[HSE06 on r2SCAN geometries] 3C-SiC:Bi (F-43m, [Bi] = 3.0×10²¹ cm⁻³, 6.25% of Si sites), periodic array of neutral dopants, at the undoped r2SCAN lattice, no spin-orbit coupling (remark: not checked against measurements): band velocity at the Fermi surface normalized to the undoped band's (corrected for the dopant array's band folding) = 0.99, retained spectral weight (unfolded band, Fermi surface) = 96 %, Bi-projected weight of the band at EF = 10 %, wavefunction weight of the undoped band on the replaced atom at kF = 4.7 %
[TASK on r2SCAN geometries] InP (F-43m) with Si on 3.12% of the P sites (6.1×10²⁰ cm⁻³), periodic array of neutral dopants, at the undoped r2SCAN+rVV10 lattice, no spin-orbit coupling (remark: not checked against measurements): band velocity at the Fermi surface normalized to the undoped band's (corrected for the dopant array's band folding) = 1, retained spectral weight (unfolded band, Fermi surface) = 78 %, Si-projected weight of the band at EF = 7.6 %, wavefunction weight of the undoped band on the replaced atom at kF = 2.3 %
[HSE06 on r2SCAN geometries] Be-doped InAs (F-43m, 6.25% of In sites substituted, 1.1×10²¹ cm⁻³), periodic array of neutral dopants, at the undoped r2SCAN+rVV10 lattice, no spin-orbit coupling (remark: not checked against measurements): band velocity at the Fermi surface normalized to the undoped band's (corrected for the dopant array's band folding) = 0.97, retained spectral weight (unfolded band, Fermi surface) = 96 %, Be-projected weight of the band at EF = 0.9 %, wavefunction weight of the undoped band on the replaced atom at kF = 1.7 %
[LAK on r2SCAN geometries] monoclinic β-Ga₂O₃ (C2/m) with 1.67% of the O atoms replaced by Cl (9.5×10²⁰ cm⁻³), periodic array of neutral dopants, site beside 3 Ga (1 of them tetrahedral), at the undoped r2SCAN lattice, no spin-orbit coupling (remark: not checked against measurements): band velocity at the Fermi surface normalized to the undoped band's (corrected for the dopant array's band folding) = 0.99, retained spectral weight (unfolded band, Fermi surface) = 98 %, Cl-projected weight of the band at EF = 0.9 %, wavefunction weight of the undoped band on the replaced atom at kF = 0.8 %
[LAK on r2SCAN geometries] InP (F-43m) with Bi on 1.56% of the P sites (3.1×10²⁰ cm⁻³), periodic array of neutral dopants, at the undoped r2SCAN+rVV10 lattice, no spin-orbit coupling (remark: not checked against measurements): conduction electron group velocity as a fraction of the undoped band's at the filling level for one electron per dopant atom, corrected for folding by the dopant superlattice = 1.01, unfolded conduction band (CB) weight at the Fermi level for an electron density equal to the dopant density = 98 %, Bi contribution to the conduction band at the energy reached by filling it with one electron per dopant = 0.3 %, contribution of the replaced host atom to the conduction band before doping, at the Fermi level for one electron per dopant = 0.6 %
[DFT (r2SCAN)] 4H-SiC (P63mc) with Ga on 2.08% of the C sites (1.0×10²¹ cm⁻³), periodic array of neutral dopants, site beside 4 Si (hexagonal), at the undoped r2SCAN lattice, site symmetry 3m, no spin-orbit coupling (remark: not checked against measurements; another form is close in energy, and other methods may prefer it): band velocity relative to the undoped band's (corrected for the array's band folding, valence band, at the level that one hole per dopant would reach) = 0.77, unfolded valence-band spectral weight retained at the filling level for one hole per dopant atom = 72 %, share of the band on Ga (valence band, at the level that one hole per dopant would reach) = 1.2 %, share of the band on the replaced atom before doping (valence band, at the level that one hole per dopant would reach) = 1.6 %
[LAK on r2SCAN geometries] F-doped ZnO (P63mc, 1.39% of O sites substituted, 5.9×10²⁰ cm⁻³), periodic array of neutral dopants, at the undoped r2SCAN lattice, no spin-orbit coupling (remark: not checked against measurements): band velocity at the Fermi surface normalized to the undoped band's (corrected for the dopant array's band folding) = 0.99, retained spectral weight (unfolded band, Fermi surface) = 98 %, F-projected weight of the band at EF = 0.5 %, wavefunction weight of the undoped band on the replaced atom at kF = 0.7 %
[DFT (r2SCAN)] heavily Tl-doped In₂O₃ (Ia-3) with 3.12% substitution on the In sublattice (9.5×10²⁰ cm⁻³), periodic array of neutral dopants, site beside 6 O, at the undoped r2SCAN lattice, site symmetry 2, no spin-orbit coupling (remark: not checked against measurements; another form is close in energy, and other methods may prefer it): conduction electron group velocity as a fraction of the undoped band's at the filling level for one electron per dopant atom, corrected for folding by the dopant superlattice = 0.99, unfolded conduction band (CB) weight at the Fermi level for an electron density equal to the dopant density = 95 %, Tl contribution to the conduction band at the energy reached by filling it with one electron per dopant = 5.8 %, contribution of the replaced host atom to the conduction band before doping, at the Fermi level for one electron per dopant = 1.7 %
[TASK on r2SCAN geometries] Ge-doped GaN (P63mc, 1.39% of N sites substituted, 6.1×10²⁰ cm⁻³), periodic array of neutral dopants, at the undoped r2SCAN lattice, no spin-orbit coupling (remark: not checked against measurements): band velocity relative to the undoped band's (corrected for the array's band folding, valence band, at the level that one hole per dopant would reach) = 0.97, unfolded valence-band spectral weight retained at the filling level for one hole per dopant atom = 69 %, share of the band on Ge (valence band, at the level that one hole per dopant would reach) = 0.2 %, share of the band on the replaced atom before doping (valence band, at the level that one hole per dopant would reach) = 1.1 %
[LAK on r2SCAN geometries] β-Ga₂O₃ (C2/m) with substitutional Nb_Ga at a concentration of 1.6×10²¹ cm⁻³ (4.17% of Ga sites), periodic array of neutral dopants, site beside 6 O, at the undoped r2SCAN lattice, site symmetry m, no spin-orbit coupling (remark: not checked against measurements; dopant states pin the Fermi level, so the carrier count is an estimate): band velocity relative to the undoped band's (corrected for the array's band folding, conduction band, at the level that 0.5 electrons per dopant would reach) = 0.97, spectral weight kept by the unfolded band (conduction band, at the level that 0.5 electrons per dopant would reach) = 94 %, share of the band on Nb (conduction band, at the level that 0.5 electrons per dopant would reach) = 1.9 %, share of the band on the replaced atom before doping (conduction band, at the level that 0.5 electrons per dopant would reach) = 2.2 %
[TASK on r2SCAN geometries] GaAs (F-43m) with C on 1.56% of the As sites (3.4×10²⁰ cm⁻³), periodic array of neutral dopants, at the undoped r2SCAN lattice, no spin-orbit coupling (remark: not checked against measurements): band velocity at the Fermi surface normalized to the undoped band's (corrected for the dopant array's band folding) = 0.98, retained spectral weight (unfolded band, Fermi surface) = 99 %, C-projected weight of the band at EF = 0.9 %, wavefunction weight of the undoped band on the replaced atom at kF = 1.2 %
[DFT (r2SCAN)] Bi-doped SiGe (F-43m, 6.25% of Si sites substituted, 1.5×10²¹ cm⁻³), ordered alloy, periodic array of neutral dopants, at the undoped r2SCAN lattice, no spin-orbit coupling (remark: not checked against measurements): band velocity at the Fermi surface normalized to the undoped band's (corrected for the dopant array's band folding) = 0.98, retained spectral weight (unfolded band, Fermi surface) = 76 %, Bi-projected weight of the band at EF = 10 %, wavefunction weight of the undoped band on the replaced atom at kF = 3.0 %